RbTlO [P4/nmm], (100) surface, 12.7 Å film by HSE06@PBE -> conduction band minimum below the vacuum level 3.02 eV
quartz (O2Si) [P3221, no. 154], (0001)-oriented surface, 9.1 Å thick film by PBEsol -> conduction band minimum below the vacuum level 4.66 eV; vs expt.: O2Si (amorphous): electron affinity = 0.9 eV (300 K, approximate)
(11-20)-oriented CuPt-ordered Ga0.5In0.5As surface, 4.2 Å thick film by optB88-vdW -> conduction band minimum below the vacuum level 3.78 eV
SbBr3 [C2/m], sheet, 2 layers by HSE06@PBE -> conduction band minimum below the vacuum level 3.99 eV
diamond-cubic Ge [Fd-3m], (001) surface, 8.5 Å film, hydrogen-capped by PBE0@PBE -> conduction band minimum below the vacuum level 2.74 eV
cerussite (PbCO3) [Pnma], (001) surface, 8.6 Å film by PBE -> conduction band minimum below the vacuum level 2.67 eV
(11-20)-oriented trigonal ordered Mg0.5Cd0.5S surface [P3m1, no. 156], 4.1 Å thick film by revPBE+D3 -> conduction band minimum below the vacuum level 3.35 eV
(001)-oriented cubic PdTe2 surface [Pa-3, no. 205], 6.6 Å thick film by LDA -> conduction band minimum below the vacuum level 4.96 eV
Ga2TeSe [R3m], sheet, 1 layer by HSE06@PBE (remark: doubtful) -> conduction band minimum below the vacuum level 3.50 eV
MoS6W2, V_Mo^0 in a sheet, supercell size: 36 atoms by r²SCAN -> conduction band minimum below the vacuum level 5.47 eV
(10-10)-oriented trigonal SeSn3Te2 surface [P-3m1, no. 164], 11.4 Å thick film by PBEsol -> conduction band minimum below the vacuum level 4.31 eV
rhombohedral SSeW [R3m, no. 160], two-dimensional structure, 1-layer slab by PBE+D3(BJ) (remark: doubtful) -> conduction band minimum below the vacuum level 3.24 eV
Rh2S3, thin (0001)-oriented layer, with a thickness of about 8 Å by rSCAN -> conduction band minimum below the vacuum level 5.02 eV
AlO4Ta, thin (001)-oriented layer, roughly 10 Å in thickness, outermost O sites occupied by Te by PBEsol -> conduction band minimum below the vacuum level 4.37 eV
wurtzite HgSe [P63mc], (11-20) surface, 6.5 Å film by PBE -> conduction band minimum below the vacuum level 4.42 eV
vacancy-ordered double perovskite Rb2SnBr6 [Fm-3m], (111) surface, 12.3 Å film by PW91 -> conduction band minimum below the vacuum level 4.80 eV
SiGeO4 [P-421m], (100) surface, 6.5 Å film by r²SCAN -> conduction band minimum below the vacuum level 5.45 eV
Cd3SSe2 [P-3m1], (10-10) surface, 13.6 Å film by optB88-vdW -> conduction band minimum below the vacuum level 4.60 eV
ordered Mg0.5Zn0.5O, thin (001)-oriented layer, roughly 11 Å in thickness, outermost Zn sites occupied by Hg by HSE06 -> conduction band minimum below the vacuum level 3.18 eV
Mg2AsI [P3m1], (11-20) surface, 4.1 Å film by LDA -> conduction band minimum below the vacuum level 4.06 eV
Cu2SO4 [Fddd], sheet, 3 layers by r²SCAN+D3(BJ) -> conduction band minimum below the vacuum level 3.37 eV
(10-10)-oriented wurtzite SeZn surface, 3.4 Å thick film by PBEsol -> conduction band minimum below the vacuum level 3.43 eV; vs expt.: SeZn (F-43m): electron affinity = 3.9 eV
Ge2SiC [P3m1], (11-20) surface, 7.0 Å film by r²SCAN -> conduction band minimum below the vacuum level 4.34 eV
cubic BAs [F-43m], (110) surface, 6.8 Å film by PBE0@PBE -> conduction band minimum below the vacuum level 4.13 eV